Simulation summary

With HSE06 ΔSCF on r²SCAN geometries, we obtain for As on Ga's site next to O on As's site in zinc-blende GaAs (space group F-43m) (charge +1, atom: As with 3 As at 2.48 Å and 1 O at 3.11 Å, part of the defect) (remark: such values missed their lab check; one k-point can split like atoms by about 0.3 eV) an As 3d BE shift vs. pristine crystal of 1.29 eV.
With HSE06 ΔSCF on r²SCAN geometries, we obtain for a H–vacancy defect pair (H<sub>i</sub>–Vac<sub>In</sub>) in CuAu-I ordered InGaAs<sub>2</sub> (space group P-4m2) (In and Ga in alternate (001) planes (the real alloy is mostly random), charge -2, atom: As with 2 Ga at 2.44 to 2.45 Å and 1 In at 2.61 Å, 2.3 Å from the defect) (remark: such values missed their lab check; one k-point can split like atoms by about 0.3 eV) an As 3d BE shift vs. pristine crystal of -0.95 eV.
Calculations on As on Si's site next to S on O's site in alpha-quartz SiO2 (space group P3221) (charge -1, atom: As with 3 O at 1.82 to 1.99 Å and 1 S at 2.28 Å, part of the defect) with HSE06 ΔSCF on r²SCAN geometries (remark: such values missed their lab check) yield an As 3d binding energy minus that of arsenic substituting for silicon in charge state +1 of -5.16 eV.
With r²SCAN ΔSCF on HSE06 geometries, we obtain for an As atom (bonded to 2 Al at 2.50 to 2.63 Å, 1 Ga at 2.63 Å and 1 In at 2.79 Å; 1.0 Å into the In0.5Ga0.5As from the interface) in a stack of Al<sub>2</sub>O<sub>3</sub>/In<sub>0.5</sub>Ga<sub>0.5</sub>As(001) stack (As-terminated substrate) (remark: atoms' shifts narrowly missed their lab check; one small model of the interface; the alloy is an ordered stand-in) an As 3d chemical shift from the average binding energy in the bulk-like region of the In<sub>0.5</sub>Ga<sub>0.5</sub>As of -0.02 eV.